Relaxed structures from a DFT study of interstitial O near the interface of amorphous HfO2 on amorphous In2O3

They can include metastable forms and reference structures, such as a clean host or a free molecule. Learned potentials proposed many of the starting structures, and made any amorphous part.

A periodic cell (Hf80In104O317), relaxed in HSE06:
501
Lattice="11 11 0 -11 11 0 0 0 26.2338" pbc="T T T"
O -3.165 3.635 0.015
O -0.16 9.515 0
O -3.213 14.649 0.009
O -0.164 20.529 0.043
O -1.486 7.191 0.293
Hf -3.293 8.126 0.269
Hf 7.715 8.133 0.316
O -5.289 9.446 0.33
O 5.725 9.431 0.343
O -1.495 18.184 0.332
O 0.022 4.58 0.401
Hf -5.374 5.486 0.41
O 3.966 6.421 0.42
O -0.043 15.54 0.437
Hf -5.335 16.432 0.423
In 1.84 5.697 0.467
O 3.907 17.416 0.525
In -1.234 11.243 0.595
In 9.806 11.276 0.647
O -9.998 11.902 0.569
O 1.004 11.863 0.553
In 1.784 16.661 0.565
O -3.311 11.886 0.703
O 7.713 11.873 0.756
O 2.734 3.719 0.961
O 2.677 9.735 1.046
O 2.694 14.671 0.998
O -8.333 9.767 1.067
In -6.944 8.3 1.339
In 4.086 8.277 1.311
In 0.77 2.947 1.436
In -5.296 11.343 1.414
In 5.707 11.329 1.437
In 0.739 13.886 1.411
O -4.367 7.036 1.638
O 6.625 7.005 1.635
O -7.236 12.316 1.598
O 3.761 12.284 1.629
O -2.364 9.377 1.68
O 8.622 9.367 1.713
O -1.098 2.003 1.92
In -0.235 8.321 1.888
O -1.117 12.94 1.903
In -0.226 19.345 1.905
O 1.592 7.237 1.988
O 1.592 18.271 2.038
In -3.066 13.834 2.062
In 7.931 13.861 2.084
O -5.445 15.586 2.2
O 5.581 15.597 2.18
In -8.905 11.198 2.448
In 2.088 11.164 2.442
O -4.892 13.009 2.641
O 6.106 13.014 2.643
In -6.821 14.063 2.738
In 4.191 14.074 2.722
O 1.021 4.779 2.926
O 1.031 15.796 2.903
O -2.707 4.685 3.101
O 0.247 10.126 3.089
O -2.711 15.672 3.065
O 0.23 21.174 3.098
O 1.374 1.993 3.294
O -6.78 7.611 3.326
O 4.211 7.596 3.296
O -5.321 10.234 3.28
O 5.674 10.225 3.298
O 1.346 12.966 3.281
In -3.487 9.239 3.371
In 7.514 9.242 3.411
In -4.41 5.92 3.474
In -4.401 16.907 3.479
In -0.828 16.328 3.615
In -0.822 5.334 3.661
O -0.921 7.432 3.715
O -0.914 18.431 3.717
In 2.367 6.45 3.758
In 2.373 17.465 3.789
In -0.704 1.451 3.938
In -0.709 12.434 3.935
O -2.734 12.993 4.103
O 8.262 12.998 4.111
O 3.481 4.542 4.194
O 3.488 15.544 4.18
O -3.774 7.593 4.472
O 7.241 7.575 4.477
O -8.284 10.586 4.479
O 2.708 10.573 4.479
In -4.635 11.969 4.571
In 6.358 11.983 4.581
O 4.359 13.062 4.65
In 1.569 3.642 4.696
O -6.631 13.058 4.656
O -0.557 14.42 4.745
In 1.577 14.629 4.66
O -0.564 3.422 4.771
In -6.738 9.08 4.835
In 4.255 9.074 4.808
O -3.055 10.446 4.974
O 7.936 10.464 4.991
In 0.849 9.605 5.071
In 0.858 20.63 5.07
O 2.277 8.03 5.265
O 2.277 19.05 5.291
O -4.579 5.052 5.429
O -4.563 16.043 5.432
In -2.663 3.592 5.526
In -2.657 14.582 5.516
O 1.249 5.604 5.596
In -2.009 7.528 5.635
O 1.282 16.595 5.589
In -1.975 18.514 5.635
O -0.259 0.481 5.694
O -1.737 5.503 5.718
O -0.268 11.461 5.691
O -1.723 16.486 5.684
In -6.186 14.769 5.819
In 4.801 14.77 5.817
O -5.855 10.749 6.131
O 5.143 10.762 6.127
In -7.757 11.911 6.103
In 3.234 11.907 6.097
O -4.288 13.433 6.184
O 6.7 13.447 6.195
O 1.852 2.567 6.439
O 1.832 13.555 6.412
O -0.599 8.875 6.464
O -0.582 19.89 6.46
O -6.304 7.972 6.614
O 4.71 7.974 6.575
In -1.955 10.536 6.688
In 9.052 10.543 6.689
In 2.616 6.712 6.977
In -0.214 15.929 7.049
In 2.617 17.715 6.995
In -0.236 4.969 7.101
In -4.962 6.364 7.147
In 6.059 6.376 7.146
O 4.2 5.259 7.223
O -3.368 7.868 7.192
O 7.674 7.876 7.18
O 4.192 16.253 7.234
O -1.345 3.115 7.434
O -6.746 13.379 7.447
O 4.235 13.383 7.441
O -1.331 14.09 7.429
In 0.371 1.583 7.54
O -9.055 10.91 7.515
O 1.939 10.903 7.51
In 0.377 12.557 7.537
In -5.19 9.347 7.842
In 5.801 9.363 7.809
In -4.949 12.367 7.796
In 6.03 12.374 7.803
O -3.534 10.778 8.07
O 7.458 10.789 8.063
O 1.59 5.013 8.17
O 1.584 15.984 8.168
O -0.896 6.467 8.412
O -0.804 11.052 8.412
O 10.19 11.085 8.4
O -0.889 17.41 8.367
In 2.982 3.599 8.536
O -3.73 5.161 8.602
O 1.686 7.644 8.553
In 0.368 9.202 8.611
In 2.979 14.584 8.559
O -3.691 16.162 8.593
O 1.672 18.631 8.563
In 0.404 20.239 8.577
O -6.203 10.96 8.922
O 4.766 10.954 8.906
In -2.74 7.142 9.114
O -5.007 7.69 9.122
O 6.003 7.686 9.055
In -2.68 18.161 9.093
O 1.566 2.134 9.357
In -2.283 3.467 9.351
O 1.56 13.108 9.363
In -2.265 14.454 9.355
In -8.254 11.314 9.491
In 2.726 11.281 9.493
O -4.316 13.405 9.515
O 6.644 13.395 9.53
O -1.385 19.877 9.734
In 0.742 6.051 9.791
O -1.444 8.842 9.757
In 0.71 17.004 9.769
O -0.503 4.296 9.942
In 8.68 10.784 10.035
O -0.5 15.253 9.987
In -2.283 10.778 10.064
O 4.094 4.117 10.169
O 4.064 15.122 10.201
In -4.92 15.476 10.152
In 6.046 15.473 10.174
O -9.488 9.908 10.274
O 1.484 9.892 10.31
O -1.689 1.769 10.622
O -1.671 12.746 10.647
In 5.667 11.843 10.739
In -5.313 11.866 10.73
O 6.697 10.041 10.792
O -4.24 10.053 10.83
In 0.42 2.9 11.116
In 5.706 8 11.08
In 0.437 13.84 11.141
O -3.116 7.186 11.219
O 3.607 7.399 11.162
In -5.32 7.91 11.17
O -7.281 11.967 11.238
O 3.7 11.96 11.243
O -2.999 18.278 11.169
O 3.586 18.364 11.184
O -3.172 4.242 11.28
O -3.158 15.263 11.325
O 1.652 4.842 11.491
O 0.435 7.212 11.542
O 1.642 15.747 11.549
O 0.437 18.111 11.506
O 5.736 5.902 11.662
O -5.291 5.825 11.772
In -1.393 8.16 11.846
In 2.107 8.614 11.839
In 2.037 19.579 11.771
In 3.668 5.364 11.899
In -1.259 19.307 11.862
In 3.618 16.37 11.956
O 8.931 10.241 12.183
O -1.964 10.106 12.264
O -4.281 12.284 12.447
In -2.645 13.598 12.448
In 8.321 13.593 12.401
O 6.672 12.293 12.476
O 1.149 1.825 12.767
O -0.791 3.707 12.844
O 1.189 12.739 12.798
In -3.386 16.92 12.75
In -3.421 5.748 12.881
In -7.792 13.026 12.917
In 3.241 13.04 12.922
O -0.765 14.63 12.883
In 0.211 5.542 13.002
In -3.95 10.32 13.047
In 0.197 16.481 13.02
O 0.479 20.374 13.027
O 6.064 8.577 13.086
O -6.541 14.594 13.062
O 4.401 14.659 13.127
O -5.158 8.664 13.152
In 7.051 10.364 13.181
O 0.845 9.47 13.297
O -1.57 6.75 13.476
O -7.84 8.864 13.541
O -1.553 17.888 13.494
O 3.426 8.846 13.555
In 10.168 10.765 13.774
In -0.735 10.594 13.898
O 3.914 5.917 14.043
O -1.675 12.441 13.981
O 9.245 12.627 14.017
O 3.81 17.016 14.127
O -3.74 14.482 14.214
O 7.21 14.734 14.158
O 1.399 4.205 14.276
O 1.403 15.081 14.355
Hf 4.83 7.755 14.538
O -7.399 11.811 14.513
O 3.792 11.856 14.504
O -4.555 17.1 14.488
Hf 0.162 2.66 14.575
O -4.691 6.227 14.589
In -8.937 10.24 14.599
In 2.353 10.295 14.565
Hf 0.214 13.532 14.575
Hf -6.448 7.965 14.688
O 0.714 6.627 14.824
Hf -5.624 15.235 14.772
Hf 5.27 15.325 14.823
O 0.688 17.486 14.796
O -1.904 9.153 14.921
O 9.02 9.386 14.872
O 0.511 0.577 15.128
O -4.082 11.174 15.057
O 6.924 11.32 15.155
O 0.66 11.421 15.271
Hf -0.832 18.73 15.41
Hf 2.4 5.552 15.468
Hf -3.044 13.061 15.548
Hf 2.323 16.532 15.54
Hf -0.898 7.504 15.601
Hf 7.924 13.281 15.59
O -1.311 3.556 15.734
O -1.325 14.315 15.67
O 6.256 8.36 15.832
O 0.902 19.855 15.772
O 3.559 3.888 15.894
O -2.264 6.033 15.879
O -4.822 8.499 15.932
O 3.513 14.854 15.927
O -7.296 9.704 16.046
O 3.358 7.28 16.113
O -5.147 13.451 16.138
O -1.911 16.996 16.063
O 3.747 9.866 16.155
Hf -6.213 11.538 16.155
Hf 4.965 11.582 16.217
O 5.87 13.605 16.192
O 3.294 18.21 16.302
O 0.75 8.704 16.448
O 0.984 2.473 16.523
Hf -4.04 6.78 16.504
Hf -3.068 9.999 16.497
O -1.815 11.573 16.552
O 9.054 11.948 16.6
O 0.935 13.388 16.619
Hf 8.145 10.133 16.697
O -5.218 16.184 16.66
Hf -3.846 17.802 16.657
O 5.582 16.283 16.761
O -0.285 9.446 17.128
O -2.235 19.116 17.103
Hf -1.682 4.71 17.336
O 1.687 5.086 17.284
O -2.595 8.144 17.268
Hf -1.663 15.445 17.277
Hf 2.221 19.644 17.275
Hf 0.078 0.792 17.442
Hf 2.745 8.665 17.437
O -3.006 13.923 17.449
O 1.708 16.061 17.405
O -0.829 20.991 17.439
O -3.048 3.223 17.51
O 6.191 10.561 17.501
O -4.818 10.695 17.483
Hf 0.241 11.657 17.455
Hf 2.542 3.188 17.611
O -7.365 12.152 17.595
O 3.668 12.217 17.616
Hf 2.556 14.138 17.636
O -0.481 6.682 17.787
O -9.412 10.508 17.929
Hf -4.752 14.782 17.944
Hf 6.189 14.971 18.068
O 0.607 18.479 18.055
O 1.729 10.325 18.154
O -3.451 5.629 18.309
O -3.287 16.352 18.264
O 6.474 7.609 18.453
O -6.603 14.332 18.525
O 4.36 14.409 18.616
O -2.631 10.131 18.749
O -0.427 4.207 18.759
O -0.399 15.384 18.777
O 2.403 7.194 18.891
Hf -1.165 8.45 18.907
O 8.182 10.066 18.93
Hf -1.012 19.605 18.927
O 1.509 1.784 18.979
O 3.968 9.177 19.017
O -0.904 12.46 19.018
O 1.515 12.674 18.97
O -0.949 1.46 19.107
Hf 0.944 5.787 19.131
O -7.802 9.096 19.119
O -5.144 7.856 19.194
Hf -4.618 9.749 19.223
Hf 6.225 9.546 19.337
Hf 1.129 16.827 19.317
Hf -8.11 11.232 19.396
Hf 3.041 11.3 19.438
O 2.176 4.123 19.557
O 2.08 14.907 19.649
O 3.05 17.29 19.609
O 5.052 11.132 19.942
O -2.17 18.287 19.916
O 4.673 5.836 20.049
O -2.28 7.368 20.032
O -6.104 10.782 20.009
O -4.669 15.12 20.006
Hf 0.211 13.914 20.119
O 6.017 15.505 20.146
Hf -4.053 17.359 20.067
Hf 0.199 2.891 20.169
O -0.584 9.922 20.244
Hf -4.023 6.412 20.3
Hf 3.824 7.566 20.346
O 0.206 7.483 20.362
Hf -2.071 11.508 20.397
Hf -6.819 14.827 20.446
O -0.612 20.969 20.375
Hf -7.129 7.756 20.47
Hf 8.86 11.518 20.454
O 0.312 18.526 20.545
O -3.801 12.676 20.618
Hf 4.002 14.708 20.564
O 7.206 12.876 20.683
O 5.713 8.053 20.768
O -7.354 12.764 20.873
O 3.5 12.802 20.941
O 0.192 4.931 21.126
O -3.833 10.169 21.078
O -2.614 5.139 21.243
O 7.115 10.312 21.177
O 1.937 10.691 21.198
O -9.125 10.778 21.215
O 0.233 15.942 21.152
O -2.578 16.155 21.174
O -1.473 13.453 21.302
O -1.415 2.433 21.379
O -5.631 6.893 21.478
Hf -5.42 11.869 21.633
Hf 0.749 9.104 21.659
Hf 5.675 11.86 21.683
Hf -3.524 14.493 21.703
O 2.58 8 21.841
Hf -1.243 17.575 21.793
Hf 0.749 20.152 21.769
O 3.109 4.696 21.942
Hf -1.213 6.537 21.851
Hf 7.398 14.542 21.888
O 1.087 2.523 22.015
O 1.011 13.482 22.008
O 3.131 15.764 22.01
O 2.639 19.114 21.993
O -3.265 7.52 22.186
O -5.596 13.878 22.221
O 5.336 13.894 22.222
O -3.228 18.541 22.155
O -1.721 11.123 22.37
O 9.252 11.142 22.434
O -1.062 8.524 22.619
O -4.723 16.077 22.688
O -1.07 19.541 22.678
O -6.783 10.931 22.769
O 4.237 10.962 22.768
Hf -8.51 12.14 22.79
Hf 2.456 12.097 22.811
Hf 1.276 4.501 22.936
Hf -3.008 9.561 22.916
Hf 8.005 9.565 22.931
O 0.655 6.538 23.034
Hf 1.239 15.493 22.98
O -4.656 4.913 23.118
O 0.626 17.514 23.121
Hf -0.783 1.797 23.296
Hf -0.808 12.8 23.263
Hf -4.723 6.91 23.439
Hf 4.394 4.483 23.523
O 4.457 6.601 23.542
Hf 6.447 6.916 23.491
O -4.258 11.386 23.534
O -2.868 13.913 23.531
O -2.826 2.865 23.576
O 6.754 11.379 23.616
O -4.909 8.931 23.673
O 6.112 8.909 23.692
Hf 4.351 15.429 23.659
O 1.094 9.07 23.754
O -10.188 11.61 23.801
O 0.777 11.62 23.822
O 2.978 13.828 23.833
O -7.981 13.872 23.822
O -1.668 6.232 23.95
Hf 2.535 7.376 23.885
O 4.383 17.494 23.916
O 1.052 20.048 23.856
O -0.232 3.663 23.996
O -0.274 14.65 24
O -1.757 17.236 23.955
Hf 2.482 18.335 23.994
O 2.502 5.312 24.421
O 2.404 16.229 24.51
Hf -6.058 10.341 24.593
Hf 4.97 10.338 24.585
Hf -0.577 7.885 24.68
Hf -0.604 18.856 24.712
O -2.457 9.007 24.819
O 8.516 8.973 24.849
O 3.436 8.948 24.868
O -7.593 8.965 24.913
O -7.888 11.514 24.88
O 3.11 11.482 24.88
O -1.689 12.175 25
O 9.343 12.17 25.045
Hf -3.617 12.817 25.077
Hf 7.411 12.792 25.148
In -1.569 4.683 25.336
In -1.602 15.681 25.328
O -4.184 6.608 25.393
O -5.938 14.979 25.382
O -4.155 17.553 25.402
O 1.223 7.339 25.525
Hf -9.313 10.221 25.502
Hf 1.696 10.175 25.49
O 4.992 14.92 25.519
O -5.546 12.162 25.617
O 1.18 18.295 25.606
O 5.458 12.139 25.657
In -7.412 13.323 25.855
In 3.554 13.265 25.902

A periodic cell (Hf80In104O317, charge -1, net moment 1 μB), relaxed in HSE06:
501
Lattice="11 11 0 -11 11 0 0 0 26.2338" pbc="T T T"
O -3.152 3.611 0.001
O -0.131 9.503 0.007
O -0.145 20.511 0.035
Hf 7.701 8.125 0.229
O -1.476 7.171 0.289
Hf -3.283 8.111 0.263
O -5.256 9.432 0.34
O 5.777 9.452 0.296
O -1.496 18.173 0.305
O 0.003 4.586 0.443
Hf -5.376 5.471 0.392
O -0.022 15.534 0.422
Hf -5.386 16.486 0.366
In 1.825 5.7 0.49
O 3.913 6.436 0.521
O 3.908 17.402 0.535
In -1.181 11.227 0.625
In 9.818 11.254 0.64
O 1.046 11.844 0.562
O -9.972 11.886 0.577
In 1.794 16.654 0.559
O -3.28 11.846 0.748
O 7.721 11.877 0.754
O 2.713 3.686 1.028
O 2.711 14.655 0.991
O -8.327 9.734 1.093
O 2.747 9.696 1.071
In -6.895 8.297 1.314
In 4.223 8.291 1.363
In -5.285 11.335 1.429
In 5.72 11.338 1.405
In 0.757 13.884 1.414
In 0.757 2.94 1.46
O -4.381 7.031 1.634
O 6.553 7.104 1.63
O -7.229 12.284 1.643
O 3.777 12.274 1.607
O -2.349 9.339 1.696
O 8.644 9.354 1.676
O -1.098 1.981 1.919
In -0.26 8.306 1.897
O -1.1 12.949 1.907
In -0.257 19.329 1.894
O 1.517 7.204 2.033
O 1.543 18.238 2.043
In -3.06 13.848 2.05
In 7.936 13.847 2.071
O -5.42 15.612 2.154
O 5.593 15.585 2.164
In 2.103 11.149 2.431
In -8.912 11.183 2.457
O -4.889 13.026 2.636
O 6.109 13.007 2.641
In -6.808 14.091 2.72
In 4.192 14.07 2.701
O 1.024 15.761 2.892
O 1.009 4.75 2.955
O -2.704 15.699 3.025
O -2.709 4.668 3.112
O 0.241 10.127 3.073
O 0.218 21.163 3.094
O 5.663 10.202 3.248
O 1.353 1.967 3.319
O -6.792 7.613 3.31
O 4.206 7.58 3.339
O -5.325 10.233 3.292
O 1.361 12.952 3.288
In -3.488 9.235 3.378
In 7.505 9.219 3.351
In -4.413 16.916 3.446
In -4.411 5.916 3.464
In -0.825 16.326 3.611
In -0.825 5.331 3.669
O -0.947 7.428 3.74
O -0.928 18.427 3.718
In 2.358 6.444 3.768
In 2.373 17.462 3.772
In -0.709 1.436 3.944
In -0.708 12.452 3.935
O -2.737 13.017 4.099
O 8.261 12.981 4.106
O 3.481 4.539 4.195
O 3.492 15.544 4.163
O -3.791 7.589 4.476
O 7.221 7.575 4.457
O -8.305 10.583 4.506
O 2.701 10.566 4.472
In -4.644 11.985 4.565
In 6.358 11.96 4.561
O 4.354 13.057 4.634
In 1.567 3.622 4.704
O -6.641 13.053 4.655
In 1.582 14.628 4.65
O -0.574 3.409 4.792
In -6.755 9.082 4.815
In 4.238 9.068 4.821
O -0.555 14.428 4.761
O 7.932 10.433 4.955
O -3.072 10.465 4.969
In 0.831 9.604 5.054
In 0.831 20.605 5.055
O 2.252 8.032 5.272
O 2.26 19.046 5.273
O -4.586 5.053 5.422
O -4.572 16.037 5.415
In -2.671 3.588 5.507
In -2.672 14.59 5.523
O 1.255 5.588 5.612
In -2.02 7.52 5.642
O 1.275 16.597 5.568
In -2.003 18.518 5.612
O -0.263 0.47 5.707
O -1.746 5.495 5.726
O -0.278 11.465 5.681
O -1.741 16.491 5.676
In -6.195 14.763 5.814
In 4.801 14.765 5.799
O -5.875 10.749 6.146
O 5.137 10.748 6.104
In -7.774 11.903 6.124
In 3.226 11.912 6.074
O -4.296 13.427 6.191
O 6.694 13.439 6.175
O 1.833 13.573 6.414
O 1.84 2.554 6.456
O -0.616 8.889 6.46
O -0.602 19.877 6.454
O -6.334 7.965 6.585
O 4.684 7.965 6.586
In -1.976 10.548 6.683
In 9.042 10.532 6.665
In 2.611 6.713 6.982
In -0.224 15.935 7.029
In 2.608 17.729 6.979
In -0.239 4.965 7.103
In -4.982 6.372 7.138
In 6.041 6.365 7.134
O 4.189 5.247 7.226
O -3.387 7.88 7.184
O 7.646 7.873 7.158
O 4.178 16.245 7.218
O -6.76 13.383 7.449
O 4.231 13.376 7.431
O -1.347 14.1 7.425
O -1.336 3.112 7.458
O 1.933 10.923 7.486
In 0.364 12.571 7.52
In 0.357 1.582 7.561
O -9.073 10.906 7.582
In 5.802 9.349 7.805
In -5.241 9.357 7.83
In -4.973 12.362 7.799
In 6.029 12.373 7.79
O 7.455 10.787 8.035
O -3.56 10.773 8.075
O 1.577 16.011 8.144
O 1.579 5.013 8.195
O -0.908 6.476 8.396
O -0.827 11.08 8.393
O 10.178 11.075 8.399
O -0.898 17.406 8.356
In 2.974 3.598 8.549
O 1.67 7.655 8.54
In 2.968 14.6 8.526
O -3.738 5.172 8.587
In 0.374 9.237 8.576
O -3.711 16.148 8.587
O 1.684 18.662 8.559
In 0.392 20.242 8.605
O 4.776 10.946 8.894
O -6.248 10.961 8.937
O 5.989 7.664 9.043
In -2.747 7.166 9.084
O -5.08 7.701 9.086
In -2.7 18.153 9.065
O 1.549 13.134 9.342
O 1.552 2.14 9.393
In -2.277 3.475 9.363
In -2.277 14.458 9.352
In 2.742 11.329 9.459
O -4.347 13.399 9.518
O 6.64 13.386 9.517
In -8.296 11.298 9.554
O -1.426 8.876 9.741
O -1.418 19.852 9.7
In 0.727 6.078 9.793
In 0.712 17.015 9.752
O -0.517 4.341 9.98
In 8.691 10.801 10.005
O -0.504 15.261 9.973
In -2.313 10.779 10.056
In -4.948 15.473 10.149
In 6.016 15.458 10.125
O 4.063 4.128 10.197
O 1.501 9.937 10.242
O 4.032 15.141 10.182
O -9.58 9.935 10.403
O -1.671 1.799 10.626
O -1.699 12.741 10.643
In 5.678 11.806 10.732
In -5.318 11.859 10.731
O 6.727 10.007 10.764
O -4.271 10.057 10.841
In 0.428 2.945 11.139
O -3.156 7.306 11.139
O 3.615 7.423 11.134
In -5.348 7.972 11.144
In 5.712 7.983 11.078
In 0.431 13.858 11.132
O -3.064 18.26 11.145
O 3.711 12.007 11.215
O -3.205 4.217 11.265
O -7.28 11.971 11.263
O -3.176 15.232 11.298
O 3.554 18.425 11.263
O 0.482 7.266 11.509
O 1.651 15.782 11.539
O 0.428 18.144 11.458
O 1.642 4.868 11.557
O -5.298 5.865 11.673
O 5.732 5.884 11.688
In -1.365 8.204 11.821
In 2.102 8.665 11.767
In -1.337 19.252 11.824
In 3.654 5.425 11.925
In 1.965 19.578 11.874
In 3.635 16.411 11.957
O 9.024 10.278 12.082
O -2.029 10.124 12.284
O 6.721 12.226 12.436
In -2.656 13.583 12.444
In 8.312 13.588 12.43
O -4.318 12.293 12.473
In -3.384 5.811 12.693
In -3.381 16.856 12.743
O 1.216 1.874 12.806
O 1.182 12.797 12.797
O -0.767 3.702 12.863
In -7.721 13.067 12.918
In 3.225 13.101 12.885
O -0.773 14.633 12.855
In 0.205 5.609 13.049
In 0.194 16.481 13.001
O 5.989 8.616 13.079
O 0.799 9.609 13.131
In -3.986 10.34 13.119
In 7.137 10.307 13.149
O -6.55 14.683 13.095
O 4.422 14.704 13.113
O -1.564 6.673 13.246
O -5.216 8.695 13.16
O 0.16 20.006 13.319
O -1.554 17.745 13.406
O 3.329 8.859 13.519
O -7.92 9.067 13.554
In 10.168 10.777 13.738
In -0.774 10.639 13.876
O -1.682 12.522 14.028
O 9.297 12.62 14.028
O 3.932 6.024 14.088
O 3.904 17.102 14.148
O 7.221 14.493 14.181
O -3.761 14.557 14.194
O 1.422 15.118 14.338
O 1.328 4.335 14.389
Hf 0.161 2.707 14.549
O -4.424 6.031 14.494
In 2.259 10.296 14.548
O 3.691 11.905 14.48
O -4.483 17.134 14.54
Hf 4.742 7.949 14.595
O 8.779 9.379 14.645
O -7.244 11.941 14.567
Hf 0.204 13.585 14.588
Hf -6.51 8.081 14.728
O 0.771 17.535 14.747
In -8.753 10.449 14.803
Hf -5.625 15.305 14.795
Hf 5.383 15.305 14.799
O 0.78 6.762 14.951
O -1.854 9.197 14.996
O 0.526 0.577 15.107
O -3.997 11.246 15.13
O 6.902 11.369 15.104
O 0.611 11.471 15.248
Hf -0.563 18.999 15.156
Hf 2.393 16.536 15.524
Hf 2.462 5.62 15.55
Hf -3.018 13.199 15.594
O -1.315 14.574 15.635
Hf 7.974 13.23 15.654
O 1.152 19.917 15.747
O -1.288 3.512 15.782
O 6.354 8.473 15.785
O 3.573 3.899 15.888
O -4.855 8.383 15.86
O 3.972 9.789 15.946
O 3.56 14.873 15.913
O -1.966 6.16 15.95
Hf -0.65 7.805 16.018
O 1.253 8.73 15.969
O -7.162 9.756 16.076
Hf 4.932 11.67 16.108
Hf -6.061 11.58 16.213
O -5.084 13.536 16.221
O 5.908 13.629 16.241
O -1.827 17.462 16.226
O 3.564 7.228 16.271
O 3.292 18.236 16.332
Hf -3.882 6.773 16.369
O 1.004 2.45 16.535
Hf 7.987 10.02 16.507
Hf -3.835 17.811 16.5
Hf -2.828 10.108 16.622
O -1.803 11.841 16.604
O 9.132 11.768 16.578
O 0.909 13.438 16.607
O -5.322 5.322 16.687
O -5.249 16.282 16.703
O -1.046 20.273 16.888
O -0.667 9.659 17.274
Hf -1.599 15.671 17.263
Hf 0.097 0.837 17.385
Hf -1.616 4.744 17.363
O 1.858 5.108 17.405
O -2.658 8.186 17.378
Hf 2.867 8.761 17.4
O 6.19 10.696 17.417
O 1.71 16.09 17.378
Hf 2.212 19.562 17.394
O -2.989 3.226 17.541
O -4.724 10.663 17.482
Hf 0.209 11.659 17.457
O 3.658 12.23 17.534
O -2.954 14.175 17.469
Hf 2.604 3.128 17.635
O -7.367 12.137 17.587
Hf 2.549 14.157 17.613
O 7.814 8.315 17.791
O -0.243 6.937 17.874
O -9.568 10.435 17.927
O 1.756 10.372 18.003
Hf -4.737 14.931 18.022
Hf 6.217 14.991 18.021
O 0.61 18.508 18.142
O -3.393 5.643 18.263
O -3.323 16.557 18.253
O -6.562 14.33 18.562
O 4.376 14.438 18.581
O -0.331 4.378 18.791
O 8.326 10.365 18.842
O -0.408 15.416 18.786
Hf -1.198 19.617 18.81
O 1.476 1.702 18.912
O 2.269 7.607 18.912
O -2.639 10.237 18.886
Hf -1.056 8.551 19.006
O 4.022 9.363 19.028
O 1.536 12.68 18.954
O -0.924 1.526 19.051
O -0.886 12.469 19.062
O -7.806 9.119 19.168
Hf 6.327 9.739 19.152
Hf -4.584 9.756 19.241
Hf 1.31 5.838 19.259
O 5.886 7.766 19.349
O -5.161 7.882 19.291
Hf -8.14 11.22 19.405
Hf 3.081 11.315 19.405
Hf 1.15 16.834 19.365
O 2.088 3.857 19.621
O 2.101 14.919 19.636
O 3.083 17.321 19.563
O 3.496 5.743 19.773
O 5.149 11.286 19.842
O -6.09 10.851 19.931
O -1.933 18.133 19.923
O -2.23 7.388 20.036
Hf 0.226 2.943 20.143
Hf 0.229 13.903 20.126
O -4.839 15.454 20.082
O 6.081 15.482 20.107
Hf -3.853 17.384 20.224
Hf -3.962 6.413 20.261
Hf 3.966 7.547 20.301
O -0.595 20.88 20.257
O -0.515 9.984 20.357
Hf 8.918 11.572 20.418
O 0.258 7.489 20.487
Hf -7.064 7.727 20.494
Hf -2.069 11.563 20.454
Hf 4.044 14.703 20.539
Hf -6.941 14.833 20.496
O -3.816 12.785 20.632
O 7.268 12.845 20.702
O 0.491 18.418 20.672
O -7.41 12.749 20.858
O 3.533 12.802 20.926
O -3.912 10.24 21.135
O 7.087 10.218 21.101
O 0.269 4.938 21.191
O -2.58 5.156 21.245
O 2.022 10.677 21.163
O -9.137 10.763 21.206
O 0.254 15.888 21.184
O -1.424 13.438 21.335
O -2.574 16.109 21.336
O -1.396 2.472 21.371
O 5.435 6.68 21.482
O -5.595 6.776 21.485
Hf -5.44 11.864 21.591
Hf 0.852 9.085 21.699
Hf 5.698 11.864 21.654
Hf 0.78 20.106 21.734
Hf -1.159 6.556 21.839
O 2.736 7.992 21.87
Hf -3.581 14.492 21.861
Hf 7.454 14.537 21.872
Hf -1.106 17.503 21.858
O 1.07 2.49 22.04
O 1.056 13.454 22.001
O 3.175 15.749 22
O -3.218 18.556 22.024
O 2.731 19.112 22.034
O 3.119 4.644 22.086
O -3.247 7.555 22.167
O -5.653 13.89 22.17
O 5.378 13.889 22.19
O -1.761 11.128 22.417
O 9.296 11.103 22.379
O -1.019 8.532 22.656
O 4.278 10.933 22.729
O -1.023 19.493 22.654
O -6.773 10.928 22.755
Hf -8.527 12.11 22.812
Hf 2.48 12.058 22.789
Hf 8.029 9.53 22.886
Hf -3.004 9.552 22.937
Hf 1.261 4.471 23.006
Hf 1.303 15.424 23.013
O 0.692 6.54 23.096
O -4.592 4.862 23.16
O -4.579 15.8 23.211
O 0.679 17.442 23.171
Hf -0.773 1.775 23.287
Hf 6.371 6.824 23.344
Hf -0.781 12.765 23.281
Hf -4.662 6.868 23.426
O -2.802 13.778 23.537
O -2.806 2.813 23.553
O 6.795 11.333 23.571
O -4.27 11.356 23.58
Hf 4.402 15.401 23.648
O -4.9 8.886 23.691
O 6.148 8.852 23.656
Hf -6.598 15.376 23.656
O 1.164 9.049 23.763
O -10.185 11.579 23.825
O 0.805 11.573 23.787
O 2.994 13.809 23.815
O 1.093 20.018 23.836
O -1.653 6.231 23.947
O 4.474 6.433 23.922
Hf 2.58 7.315 23.917
O -7.991 13.794 23.897
O -1.715 17.238 23.947
O 4.443 17.454 23.936
O -0.253 3.623 24.043
O -0.248 14.623 24.01
Hf 2.536 18.305 24.001
O 2.422 5.245 24.534
Hf 5.008 10.3 24.547
O 2.46 16.196 24.527
Hf -6.028 10.332 24.584
Hf -0.544 7.881 24.677
Hf -0.568 18.856 24.712
O -2.446 9 24.832
O 8.567 8.996 24.808
O -7.554 8.92 24.945
O 3.494 8.919 24.862
O 3.133 11.441 24.857
O -7.868 11.45 24.893
O -1.644 12.126 25.037
O 9.35 12.12 25.031
Hf -3.577 12.751 25.122
Hf 7.432 12.767 25.127
In -1.587 15.681 25.323
In -1.569 4.704 25.358
O -4.151 6.577 25.399
O -4.16 17.587 25.384
Hf 1.76 10.1 25.514
Hf -9.285 10.159 25.513
O -6.024 14.894 25.547
O 5.001 14.889 25.519
O 1.269 7.392 25.558
O 5.477 12.12 25.609
O 1.22 18.305 25.611
O -5.531 12.125 25.651
In -7.459 13.246 25.928
In 3.555 13.235 25.881
O -3.161 14.591 26.213
